Computed values

1. PuSnCl5 (P21/m): r2SCAN+rVV10 layer electron affinity 5.39 eV, layer net moment 5 μB per formula unit, layer thickness between outermost nuclei 4.47 Å, layer spacing in the crystal 6.16 Å, shortest contact between layers 3.41 Å
2. In2ZrI6 (R-3): r2SCAN+rVV10 layer electron affinity 4.14 eV, layer thickness between outermost nuclei 3.33 Å, layer strain when freed -0.3 %, layer spacing in the crystal 6.43 Å, shortest contact between layers 4.03 Å
3. InOAt (Pmmn): r2SCAN+rVV10 layer electron affinity 4.23 eV, layer thickness between outermost nuclei 6.40 Å, layer strain when freed 0.0 %, layer spacing in the crystal 9.60 Å, shortest contact between layers 4.25 Å
4. TaSe2 (R3m, rhombohedral): r2SCAN+rVV10 layer electron affinity 5.38 eV, layer thickness between outermost nuclei 3.35 Å, layer strain when freed 0.0 %, layer spacing in the crystal 6.49 Å, shortest contact between layers 3.72 Å
5. Pb3Bi2Po2S4 (R-3m): r2SCAN+rVV10 layer electron affinity 4.09 eV, layer thickness between outermost nuclei 17.37 Å, layer strain when freed -0.2 %, layer spacing in the crystal 20.47 Å, shortest contact between layers 3.98 Å
6. PaOBr (C2/m): r2SCAN+rVV10 layer electron affinity 3.83 eV, layer thickness between outermost nuclei 6.91 Å, layer strain when freed 0.0 %, layer spacing in the crystal 9.96 Å, shortest contact between layers 3.80 Å
7. AgMoCl4 (C2/c): r2SCAN+U+rVV10 layer electron affinity 3.69 eV, layer thickness between outermost nuclei 2.89 Å, layer spacing in the crystal 5.79 Å, shortest contact between layers 3.45 Å
8. ZrNAt (Pmmn, orthorhombic): r2SCAN+rVV10 layer electron affinity 4.26 eV, layer thickness between outermost nuclei 6.47 Å, layer strain when freed 0.0 %, layer spacing in the crystal 9.71 Å, shortest contact between layers 4.28 Å
9. AgBi2F12 (P-1, triclinic): r2SCAN+rVV10 layer electron affinity 8.75 eV, layer thickness between outermost nuclei 7.91 Å, layer spacing in the crystal 8.42 Å, shortest contact between layers 2.80 Å
10. GeP (P-3m1, trigonal): r2SCAN+rVV10 layer electron affinity 4.52 eV, layer thickness between outermost nuclei 4.51 Å, layer strain when freed -3.5 %, layer spacing in the crystal 6.39 Å, shortest contact between layers 2.95 Å
11. BaMgBiI (R-3m, rhombohedral): r2SCAN+rVV10 layer electron affinity 3.77 eV, layer thickness between outermost nuclei 12.06 Å, layer strain when freed -0.2 %, layer spacing in the crystal 15.24 Å, shortest contact between layers 4.29 Å
12. ZrS2 (R-3m, rhombohedral): r2SCAN+rVV10 layer electron affinity 5.27 eV, layer thickness between outermost nuclei 2.88 Å, layer strain when freed 0.0 %, layer spacing in the crystal 5.93 Å, shortest contact between layers 3.66 Å
13. AgIrBr4 (C2/m, monoclinic): r2SCAN+rVV10 layer electron affinity 4.56 eV, layer thickness between outermost nuclei 2.84 Å, layer spacing in the crystal 5.71 Å, shortest contact between layers 3.59 Å
14. Tl2SrGeO4 (Pmn21, orthorhombic): r2SCAN+rVV10 layer electron affinity 2.27 eV, layer thickness between outermost nuclei 5.39 Å, layer spacing in the crystal 8.03 Å, shortest contact between layers 3.75 Å
15. MnSn2F6 (P-3m1, trigonal): r2SCAN+U+rVV10 layer electron affinity 1.50 eV, layer net moment 5 μB per formula unit, layer thickness between outermost nuclei 4.81 Å, layer strain when freed -3.1 %, layer spacing in the crystal 4.38 Å, shortest contact between layers 2.83 Å
16. InTe2 (C2/m, monoclinic): r2SCAN+rVV10 layer electron affinity 5.07 eV, layer thickness between outermost nuclei 8.86 Å, layer spacing in the crystal 11.83 Å, shortest contact between layers 3.89 Å